[r2SCAN on HSE06 geometries] silicon-I, C substitutional neighboring F in an interstitial position, charge 0, spin 1/2, about Cs symmetry, nucleus: Si with 4 Si at 2.35 to 2.41 Å, 4.17 Å from the atom with the most spin, mean of 2 alike (remark: this charge is never the stable one; probably depends on the cell's size): spin-up minus spin-down electron count in the atom's Voronoi cell = 0.004 electrons
[HSE06 hybrid DFT] ferroelectric orthorhombic hafnium oxide, N incorporated on the O sublattice, charge 0, spin 1/2, on the O site with 3 Hf at a mean 2.10 Å, about C1 symmetry, nucleus: Hf with 6 O at 2.04 to 2.27 Å and 1 N at 2.18 Å, 2.18 Å from the atom with the most spin (remark: the electron may be partly the host's own): spin-up minus spin-down electron count in the atom's Voronoi cell = -0.006 electrons, spin-up minus spin-down s occupation in the atom's PAW sphere = -0.001 electrons, d-orbital spin population in the atom's PAW sphere = -0.007 electrons
[DD-PBE0 on HSE06 geometries] beta-silicon nitride, Y incorporated on the Si sublattice, charge 0, spin 1/2, about Cs symmetry, nucleus: Si with 4 N at 1.65 to 1.78 Å, 3.72 Å from the atom with the most spin, mean of 2 alike: spin-up minus spin-down electron count in the atom's Voronoi cell = 0.000 electrons
[DD-PBE0 on HSE06 geometries] 4H-silicon carbide, Mg incorporated on the Si sublattice neighboring a Si vacancy defect, 4H polytype, charge +1, spin 3/2, on the quasi-cubic site of Si and the quasi-cubic site of Si, about C1 symmetry, nucleus: Si with 4 C at 1.83 to 1.90 Å, 1.83 Å from the atom with the most spin (remark: a state with opposed spins is lower; the ground state is unsure): spin-up minus spin-down electron count in the atom's Voronoi cell = 0.013 electrons